First-principles data

formula  space group  case  functional  remark  result  expt.
KHSeO3  P-1  -  r²SCAN+rVV10  -  enthalpy of formation -1.33 eV per atom  KHSeO3 (phase not stated): formation enthalpy = -773.49 kJ/mol (polycrystal, 298.15 K, solution calorimetry)
Na2CaAl2Si2B12  I4/mmm  no spin  r2SCAN meta-GGA  -  bulk elastic modulus 116 GPa  -
LaV$_{2}$OF$_{5}$  P4/mmm  -  r²SCAN+U  -  largest altermagnetic splitting between spin-up and spin-down bands 0.80 eV; average altermagnetic spin splitting 0.299 eV; energy of the lowest non-altermagnetic order relative to the lowest altermagnetic order 0.0 meV per magnetic atom  -
B$_{2}$CN$_{2}$  Pm  -  HSE06 hybrid DFT  -  theoretical E$_{g}$^dir 1.43 eV  -
Ba$_{2}$OTe  P4/nmm  -  HSEsol  -  theoretical band-gap energy 2.51 eV  optical gap = 3.0 eV (approximate value)
Sc$_{5}$Ta$_{5}$Os$_{6}$Pt$_{2}$  P4mm  -  r2SCAN meta-GGA  -  theoretical band-gap energy 0.00 eV  -
BaCdOSe  P6$_{3}$mc  -  r²SCAN+rVV10  -  VB-edge O(p) orbital fraction 46 %  -
Li$_{3}$MnScO$_{5}$  C2/m  -  r2SCAN meta-GGA  -  net magnetic moment μ 0.00 μB per atom  -
Tl2CuMnFeS4  P4222  -  r²SCAN+rVV10  -  theoretical band-gap energy 0.76 eV  -
Ti3AuN  Pm-3m  -  DFT (PBEsol)  the magnetic order is undecided  maximum on-site magnetic moment 0.10 μB; spontaneous magnetization 0.08 T; abs((N_↑ − N_↓)/(N_↑ + N_↓)) at E$_{F}$ 34 %; lowest energy among non-FM spin configurations, referenced to FM 1 meV per magnetic atom  -
KNdRu$_{4}$As$_{4}$  C2/m  -  r2SCAN meta-GGA  -  enthalpy of formation -0.63 eV per atom  -
TiCrBN  Cmcm  -  r2SCAN meta-GGA  -  net magnetic moment μ 0.00 μB per atom  -